crystal, space group, system, functional, remark, result
Hf5Sn4, "P6_3/mcm, No. 193", -, DFT (r2SCAN), -, theoretical band gap 0.00 eV
TlSn2Se3, "Immm, No. 71", -, r²SCAN+rVV10, -, bulk modulus 51 GPa
Mn3NiP2, "Pmc2_1, No. 26", (102) surface, RPBE, "on the second side of (102), next to Mn, Ni and P", barrier to splitting adsorbed N2 in RPBE 2.42 eV; barrier to splitting gaseous N2 in RPBE 2.22 eV; energy of N2's fragments side by side in RPBE 0.66 eV; transition-state energy for splitting N2 in RPBE 2.224 eV
BaMnTeO6, P312, -, r²SCAN+U+rVV10, -, density 5.30 g/cm³; energy above competing phases -65 meV/atom
HfZr4C4, "P-1, No. 2", (1-31) surface, DFT (r2SCAN), -, work function 3.41 eV
Cs7Fe4F15, P21/c, -, r²SCAN+U, -, largest atomic moment 3.41 μB; magnetisation 0.00 T; lead of parallel spins over the best other order -10 meV per magnetic atom
CdAsP, "Pna2_1, No. 33", -, DFT (r2SCAN), -, bulk modulus 55 GPa
CeAg3Te3, "R-3, No. 148", -, r²SCAN+rVV10, -, volume 28.2 Å³ per atom
LiNiSbO4, "P4_122, No. 91", -, r²SCAN+U, -, shear modulus 64 GPa; Young's modulus 161 GPa
Pr3Sn, Pm-3m, -, DFT (r2SCAN), -, density 7.23 g/cm³; energy above competing phases 26 meV/atom; states at Fermi level 1.24 per eV per atom
ZrRhGe, "Pnma, No. 62", -, DFT (r2SCAN), -, energy of formation -1.00 eV per atom
WSe2, P63/mmc, interstitial N, "the study of a defect (r²SCAN+rVV10, against HSE06's band edges)", -, "defect's formation energy in mid-gap, under the growth that favours it 3.26 eV; interstitial's formation energy in mid-gap, from its element 2.23 eV"
Sc3SiS2, Immm, -, DFT (r2SCAN), 95% if the elements aren't told apart, share of the equilibrium shape on its main form of face 62 %
Cu2InAlTe4, I-4, -, DFT (r2SCAN), -, energy of formation -0.39 eV per atom
CdGa4Sb4Te, R3m, (11-20) surface, r²SCAN+rVV10, -, surface energy 0.60 J/m²
Mn2RhGe3, "Cmmm, No. 65", -, DFT (r2SCAN), -, net moment 0.00 μB per atom